First-principles data

At the GGA-PBEsol level, RhCoNb₁₀ (C2/m) shows a shortest distance from Co to its first shell of neighbours of 2.715 Å and a longest distance from Co to its first shell of neighbours of 2.788 Å.